Computed values

| crystal | space group | case | functional | result |
|---|---|---|---|---|
| HfWTe3S | Cm, #8 | - | r²SCAN+rVV10 | ρ 8.325 g/cm^3; ⟨d_NN⟩ 2.613 angstrom; lattice constant a 14.45 angstrom; lattice parameter b 3.533 angstrom; c-axis length 6.602 angstrom; interaxial angle β in the conventional cell 113.1 degrees |
| ordered SnGe0.5Si1.5N4 | Cm, #8 | point defect S_N (site 1 of 6), 1 of 16 replaced | r2SCAN meta-GGA | energy of substitution 2.53 eV |
| Mn-Fe-Ni compound MnFe4Ni | Amm2, #38 | (010) slab, 4.2 Å thin film | r2SCAN meta-GGA | density of electronic states g(E) within roughly 0.2 eV on either side of the Fermi level 0.705 states/eV per atom; spin polarization ratio near the Fermi energy -58.35 %; maximum local spin moment 4.065 μB |
| niobium nitride (Nb3N2) | R-3c, #167 | (10-11) slab, 4.3 Å thin film | GGA-PBEsol | electron work function 3.35 eV |